| Formula | Space group | Case | Functional | Result |
|---|---|---|---|---|
| AlAsGa$_{2}$P$_{2}$ | Fmmm | - | TPSS | mean density of states in a window of roughly ±0.4 eV centred on E$_{F}$ 0.430 states/eV per atom |
| Be$_{2}$Re | P6$_{3}$/mmc | - | r2SCAN meta-GGA | mean density of states in a window of roughly ±0.4 eV centred on E$_{F}$ 0.299 states/eV per atom |
| Mo$_{3}$Ta$_{2}$W$_{3}$ | Pmm2 | Nb$_{\mathrm{Mo}}$ defect (next to 4 Mo, 2 Ta and 2 W), 1/12 substitution | r2SCAN meta-GGA | mean density of states in a window of roughly ±0.4 eV centred on E$_{F}$ 0.457 states/eV per atom |
| MnPd5Bi | P4/mmm | neutral Pd-on-Mn antisite, 28-atom cell | r2SCAN meta-GGA | mean density of states in a window of roughly ±0.4 eV centred on E$_{F}$ 0.536 states/eV per atom; spin polarization around the Fermi energy 2.35 %; total spin magnetic moment of the cell 14.05 μB; maximum site-projected spin moment 4.176 μB |